tetragonal NbMoWCrN2 (P4mm)
functional: SevenNet-l3i5 (machine-learned potential)
V/N: 12 Å3/atom

triclinic Pd13Si2 (P-1), (010) surface plane, 12.0 Å thick
functional: MACE-MPA-0 (machine-learned potential)
γ_surf: 1.4 J m⁻²

orthorhombic Sr7CaSb2As2 (Imma), far configuration
functional: rev-vdW-DF2
DOS within ~0.4 eV of E_F: 0.500 states/eV per atom

1T-hafnium diselenide (P-3m1), sheet, thickness 1 layer
functional: r²SCAN+D3(BJ)
ionization potential: 5.9 eV

orthorhombic YTa2N4 (Cmcm)
functional: DFT-r2SCAN
a-axis length: 3.115 Å
b-axis lattice constant: 10.16 Å
cell length c: 10.33 Å

triclinic BaI4 (P-1), (100) surface plane, 23.0 Å thick
functional: MS1
ionization potential: 6.1 eV

orthorhombic Nb3MoCN2 (Immm), (100) surface plane, 10.9 Å thick
functional: DFT-r2SCAN
DOS within ~0.2 eV of E_F: 0.398 states/eV per atom

orthorhombic Y2RhNi3Ga4 (C222)
functional: DFT (LDA)
DOS within ~0.4 eV of E_F: 0.623 states/eV per atom

trigonal KLiMnCl6 (P312), (11-20) surface plane, 6.2 Å thick
functional: DFT-PBEsol
net spin moment: 0.3 μB per atom

corundum-type titanium sesquioxide, Hf_Ti center, 1 out of 16
functional: GFN1-xTB (tight binding)
DOS within ~0.4 eV of E_F: 1.581 states/eV per atom

Cu3Al (P3m1), (11-20) surface, 5.3 Å film
functional: HISS
vacuum work function: 4.1 eV

monoclinic Ca2MnBr6 (C2/m), sheet, thickness 1 layer
functional: HSE12s
harmonic mean of the directional hole effective masses: 1.048 m_0
max. atomic spin moment m_s: 4.717 μB

tetragonal HfPt2Si2 (I4/mmm), (100) surface plane, 7.9 Å thick
functional: DFT-PBEsol
vacuum work function: 4.8 eV

monoclinic Al5In3Sb4As4 (Cm)
functional: SevenNet-l3i5+D3(BJ) (machine-learned potential)
V/N: 28 Å3/atom

orthorhombic NbRu3Ni2Al4 (Amm2)
functional: DFT-HSE06
remark: doubtful: it includes the strain energy of another functional's geometry
formation energy from the elements: -0.8 eV/atom

tetragonal CaMg4Ge3 (P4/mmm)
functional: DFT-r2SCAN
DOS within ~0.4 eV of E_F: 0.155 states/eV per atom

orthorhombic CaYCu2Ga4 (Amm2), (110) surface plane, 3.6 Å thick
functional: DFT-r2SCAN
vacuum work function: 3.1 eV

orthorhombic V3Ni4Si4 (Immm), Ga_Si center (8-fold site), 1 out of 12
functional: DFT-HSE06
remark: doubtful: it includes the strain energy of another functional's geometry
substitution energy: -1.3 eV

Zn3Mo2O9 (P21/m), H substituting for O (site 7 of 7), 1 in 18
functional: DFT-PBEsol
total spin moment m_s of the cell: 1 μB

MnCoSn4 (I422), (100) surface, 9.6 Å film
functional: PBEsol+DMFT
largest long-lived d-shell local moment in the paramagnetic state: 3.175 μB
largest instantaneous d-shell moment m_inst: 3.384 μB

tetragonal Co4PdSe8 (I-4m2), Zn_Co center, 1 out of 8
functional: r²SCAN+rVV10
remark: doubtful: it includes the strain energy of another functional's geometry
substitution energy: 0.5 eV

AgAlS2 (P3m1), Fe substituting for Ag, 1 in 9
functional: DFT-PBEsol
substitution energy: 1.4 eV

BaSr5O6 (C2/m), (010) surface, 5.5 Å film
functional: DFT-HSE06
γ_surf: 1.5 J m⁻²

L12 Pt3Ag (Pm-3m)
functional: SOGGA
remark: doubtful: it includes the strain energy of another functional's geometry
formation energy from the elements: 0.0 eV/atom